compound; space group; functional; average volume per atom [A^3/atom]
Hg6S2SeTe3; P3m1; PBEsol; 30.5